Compound  Symmetry  Functional  Remark  Result
rhombohedral Ba2PbWO6  R-3  r2SCAN meta-GGA  -  mh* along the heaviest direction 0.60 m₀; energy separation between the highest and second-highest valence bands at the VBM k-point 1.62 eV; smallest splitting between the lowest and next conduction bands near the conduction band minimum 0.32 eV; minimum splitting between the top two valence bands near the VBM 1.20 eV
Zn3WN4  P-43m  r2SCAN meta-GGA  -  mh* along the heaviest direction 1.13 m₀; energy separation between the highest and second-highest valence bands at the VBM k-point 1.53 eV; smallest splitting between the lowest and next conduction bands near the conduction band minimum 0.00 eV; minimum splitting between the top two valence bands near the VBM 0.97 eV; average effective mass of the heavier carrier 1.13 m₀; heavier-to-lighter carrier mean effective mass ratio 1.03
monoclinic ReAlSi  Cm  r2SCAN+rVV10  -  mh* along the heaviest direction 19.67 m₀; energy separation between the highest and second-highest valence bands at the VBM k-point 1.00 eV; smallest splitting between the lowest and next conduction bands near the conduction band minimum 0.93 eV; minimum splitting between the top two valence bands near the VBM 0.90 eV; average effective mass of the heavier carrier 0.51 m₀; contrast between electron and hole directions 35.8
rhombohedral TlYSe2  R-3m  r2SCAN+rVV10  -  mh* along the heaviest direction 0.44 m₀; energy separation between the highest and second-highest valence bands at the VBM k-point 1.12 eV; smallest splitting between the lowest and next conduction bands near the conduction band minimum 0.00 eV; minimum splitting between the top two valence bands near the VBM 1.03 eV
Si12O23  P1  r2SCAN meta-GGA  or more  mh* along the heaviest direction 50 m₀
wulfenite (lead molybdate)  I41/a  r2SCAN meta-GGA  -  mh* along the heaviest direction 3.64 m₀; energy separation between the highest and second-highest valence bands at the VBM k-point 0.61 eV; smallest splitting between the lowest and next conduction bands near the conduction band minimum 0.44 eV; minimum splitting between the top two valence bands near the VBM 0.20 eV; absolute CBM offset between spin channels 0.00 eV; splitting between the spin-up and spin-down valence band maxima 0.00 eV
tetragonal thallium orthosilicate  P42/n  r2SCAN meta-GGA  -  mh* along the heaviest direction 2.04 m₀; energy separation between the highest and second-highest valence bands at the VBM k-point 0.00 eV; smallest splitting between the lowest and next conduction bands near the conduction band minimum 0.12 eV; minimum splitting between the top two valence bands near the VBM 0.00 eV; absolute CBM offset between spin channels 0.00 eV; splitting between the spin-up and spin-down valence band maxima 0.00 eV
monoclinic SbBr2Cl  Cc  PBE+D3  -  mh* along the heaviest direction 0.57 m₀; density of states effective mass of holes mdh 0.49 m₀; energy separation between the highest and second-highest valence bands at the VBM k-point 0.79 eV; minimum splitting between the top two valence bands near the VBM 0.67 eV; heavier-to-lighter carrier mean effective mass ratio 1.45; average effective mass of the heavier carrier 0.74 m₀